Computed values

Calculations on an O atom (neighbours Ga at 1.88 Å (which has 4 O), Zn at 1.99 Å (4 O), Zn at 2.00 Å (4 O), Zn at 2.05 Å (4 O); 2.63 Å from the defect) at interstitial H (charge 0; as H on metal; nearest metals Zn at 1.7 Å, In at 2.2 Å, Ga at 2.7 Å, Ga at 3.1 Å and Ga at 3.2 Å) in a-InGaZnO4 with HSE06 on r²SCAN geometries (remark: a learned potential made the glass; the structure isn't a minimum in HSE06; this form is never the stable one in HSE06) yield an integrated s spin density within the atom's PAW sphere of 0.002 electrons and a n_p↑ − n_p↓ within the atomic PAW sphere of 0.063 electrons.